DFT results

isolated Mo adatom on Mo(110) with 0.25 ML of Mg substituted into the surface layer by transition-state theory on PBEsol with r2SCAN+rVV10's prefactor (remark: not checked against measurements; the added element's arrangement is assumed; the prefactor is assumed, and may be tenfold off) => rate constant kex(25 °C) per path for exchange with a surface atom 4.8e-19 s⁻¹, rate constant kex(100 °C) per path for exchange with a surface atom 1e-12 s⁻¹, rate constant kex(250 °C) per path for exchange with a surface atom 1.6e-05 s⁻¹, rate constant kex(400 °C) per path for exchange with a surface atom 0.16 s⁻¹
a single Ru adatom on one layer of pseudomorphic Mo on Ta(110) by transition-state theory on r2SCAN+rVV10 (remark: not checked against measurements; the added element's arrangement is assumed; the prefactor is assumed, and may be tenfold off) => rate constant kex(25 °C) per path for exchange with a surface atom 1.7e-07 s⁻¹, rate constant kex(100 °C) per path for exchange with a surface atom 0.0012 s⁻¹, rate constant kex(250 °C) per path for exchange with a surface atom 31 s⁻¹, rate constant kex(400 °C) per path for exchange with a surface atom 8300 s⁻¹
single Ru adatom on Cu(100) with Ga in a quarter of its top layer by transition-state theory on r2SCAN+rVV10 (remark: not checked against measurements; the added element's arrangement is assumed; the prefactor is assumed, and may be tenfold off) => rate constant kex(25 °C) per path for exchange with a surface atom 320 s⁻¹, rate constant kex(100 °C) per path for exchange with a surface atom 33000 s⁻¹, rate constant kex(250 °C) per path for exchange with a surface atom 6.7e+06 s⁻¹, rate constant kex(400 °C) per path for exchange with a surface atom 1.3e+08 s⁻¹
a single Mo adatom on W(110) with Au in a quarter of its top layer by transition-state theory on RPBE with r2SCAN+rVV10's prefactor (remark: not checked against measurements; the added element's arrangement is assumed; the prefactor is assumed, and may be tenfold off) => rate constant kex(25 °C) per path for exchange with a surface atom 0.014 s⁻¹, rate constant kex(100 °C) per path for exchange with a surface atom 12 s⁻¹, rate constant kex(250 °C) per path for exchange with a surface atom 27000 s⁻¹, rate constant kex(400 °C) per path for exchange with a surface atom 1.9e+06 s⁻¹
Ru monomer on Rh(100) by transition-state theory on r2SCAN+rVV10 (remark: this method missed its lab check on barriers; the program warned about an electronic state; functionals disagree on its spin; the prefactor is assumed, and may be tenfold off) => rate constant kex(25 °C) per path for exchange with a surface atom 1.3e-06 s⁻¹, rate constant kex(100 °C) per path for exchange with a surface atom 0.0062 s⁻¹, rate constant kex(250 °C) per path for exchange with a surface atom 98 s⁻¹, rate constant kex(400 °C) per path for exchange with a surface atom 21000 s⁻¹
a single W adatom on Ru(10-10) by transition-state theory on r2SCAN+rVV10 with PBEsol's prefactor (remark: this method missed its lab check on barriers; the slab's magnetism may be an artefact; the prefactor is assumed, and may be tenfold off) => rate constant kex(25 °C) per path for exchange with a surface atom 1.7e-14 s⁻¹, rate constant kex(100 °C) per path for exchange with a surface atom 3.2e-09 s⁻¹, rate constant kex(250 °C) per path for exchange with a surface atom 0.0033 s⁻¹, rate constant kex(400 °C) per path for exchange with a surface atom 7.1 s⁻¹
Ru monomer on Ir(110) by transition-state theory on r2SCAN+rVV10 with PBEsol's prefactor (remark: this method missed its lab check on barriers; the program warned about an electronic state; functionals disagree on its spin; the slab's magnetism may be an artefact; the prefactor is assumed, and may be tenfold off) => rate constant kex(25 °C) per path for exchange with a surface atom 3.7e-07 s⁻¹, rate constant kex(100 °C) per path for exchange with a surface atom 0.0019 s⁻¹, rate constant kex(250 °C) per path for exchange with a surface atom 33 s⁻¹, rate constant kex(400 °C) per path for exchange with a surface atom 7300 s⁻¹
single Ru adatom on fcc Co(100) by transition-state theory on r2SCAN+rVV10 with RPBE's prefactor (remark: this method missed its lab check on barriers; the prefactor is assumed, and may be tenfold off) => rate constant kex(25 °C) per path for exchange with a surface atom 4.1e-17 s⁻¹, rate constant kex(100 °C) per path for exchange with a surface atom 2.5e-11 s⁻¹, rate constant kex(250 °C) per path for exchange with a surface atom 0.00010 s⁻¹, rate constant kex(400 °C) per path for exchange with a surface atom 0.46 s⁻¹